First-principles data

C$_{4}$H$_{6}$N$_{4}$O$_{2}$ [Cmcm, orthorhombic] by r²SCAN+rVV10 → average volume of carbon atoms by Bader partitioning 5.0 Å^3, average volume of hydrogen atoms by Bader partitioning 3.5 Å^3, average volume of oxygen atoms by Bader partitioning 16.9 Å^3, average volume of nitrogen atoms by Bader partitioning 13.9 Å^3
La$_{5}$RuPt$_{2}$ intermetallic [C2/m, monoclinic] by r²SCAN → average volume of lanthanum atoms by Bader partitioning 31.7 Å^3, average volume of ruthenium atoms by Bader partitioning 31.8 Å^3, average volume of platinum atoms by Bader partitioning 34.9 Å^3
lanthanum yttrium antimonide LaYSb [I4/mmm, tetragonal] by r²SCAN+rVV10 → average volume of lanthanum atoms by Bader partitioning 28.2 Å^3, average volume of yttrium atoms by Bader partitioning 22.7 Å^3, average volume of antimony atoms by Bader partitioning 42.6 Å^3
LaPd$_{2}$AlSn intermetallic [P4/nmm, tetragonal] by r²SCAN → average volume of lanthanum atoms by Bader partitioning 22.6 Å^3, average volume of palladium atoms by Bader partitioning 25.8 Å^3, average volume of aluminum atoms by Bader partitioning 9.4 Å^3, average volume of tin atoms by Bader partitioning 22.5 Å^3
scandium boride Sc$_{3}$B$_{4}$ [Immm, orthorhombic] by r²SCAN → average volume of scandium atoms by Bader partitioning 10.8 Å^3, average volume of boron atoms by Bader partitioning 12.8 Å^3
monoclinic Rb2CeCl8 [C2/m, monoclinic] by r²SCAN+rVV10 → average volume of rubidium atoms by Bader partitioning 29.1 Å^3, average volume of cerium atoms by Bader partitioning 17.7 Å^3, average volume of chlorine atoms by Bader partitioning 33.7 Å^3
Y$_{2}$Ru$_{2}$Sn intermetallic [Immm, orthorhombic] by r²SCAN → average volume of yttrium atoms by Bader partitioning 15.9 Å^3, average volume of ruthenium atoms by Bader partitioning 25.1 Å^3, average volume of tin atoms by Bader partitioning 25.4 Å^3
Mg$_{3}$Cu intermetallic [Pnma, orthorhombic] by r²SCAN → average volume of magnesium atoms by Bader partitioning 9.2 Å^3, average volume of copper atoms by Bader partitioning 49.8 Å^3
magnesium platinum antimonide Mg$_{5}$Pt$_{6}$Sb [Immm, orthorhombic] by r²SCAN → average volume of magnesium atoms by Bader partitioning 5.2 Å^3, average volume of platinum atoms by Bader partitioning 24.6 Å^3, average volume of antimony atoms by Bader partitioning 17.9 Å^3
SrPt$_{2}$SnBi intermetallic [P2$_{1}$/m, monoclinic] by r²SCAN+rVV10 → average volume of strontium atoms by Bader partitioning 19.4 Å^3, average volume of platinum atoms by Bader partitioning 27.1 Å^3, average volume of tin atoms by Bader partitioning 20.5 Å^3, average volume of bismuth atoms by Bader partitioning 26.1 Å^3
CsBa2SnS4 [Cmcm] by r²SCAN+rVV10 → average volume of cesium atoms by Bader partitioning 41.0 Å^3, average volume of barium atoms by Bader partitioning 28.2 Å^3, average volume of tin atoms by Bader partitioning 21.9 Å^3, average volume of sulfur atoms by Bader partitioning 37.8 Å^3
sodium palladium plutonium sulfide NaPdPu$_{2}$S$_{4}$ [Cmcm, orthorhombic] by r²SCAN → average volume of sodium atoms by Bader partitioning 10.5 Å^3, average volume of palladium atoms by Bader partitioning 19.5 Å^3, average volume of plutonium atoms by Bader partitioning 19.6 Å^3, average volume of sulfur atoms by Bader partitioning 28.3 Å^3
sodium thallium zinc iodide NaTlZnI$_{4}$ [P2$_{1}$/m, monoclinic] by r²SCAN+rVV10 → average volume of sodium atoms by Bader partitioning 11.1 Å^3, average volume of thallium atoms by Bader partitioning 32.8 Å^3, average volume of zinc atoms by Bader partitioning 14.9 Å^3, average volume of iodine atoms by Bader partitioning 49.7 Å^3
Ca$_{8}$Mg$_{2}$Sn intermetallic [Immm, orthorhombic] by r²SCAN → average volume of calcium atoms by Bader partitioning 21.3 Å^3, average volume of magnesium atoms by Bader partitioning 76.4 Å^3, average volume of tin atoms by Bader partitioning 70.5 Å^3
HfPdAuGa intermetallic [F$\bar{4}$3m, cubic] by r²SCAN → average volume of hafnium atoms by Bader partitioning 13.0 Å^3, average volume of palladium atoms by Bader partitioning 19.0 Å^3, average volume of gold atoms by Bader partitioning 21.6 Å^3, average volume of gallium atoms by Bader partitioning 14.4 Å^3
MgAu$_{3}$Zn$_{4}$ intermetallic [Immm, orthorhombic] by r²SCAN → average volume of magnesium atoms by Bader partitioning 5.5 Å^3, average volume of gold atoms by Bader partitioning 22.9 Å^3, average volume of zinc atoms by Bader partitioning 13.0 Å^3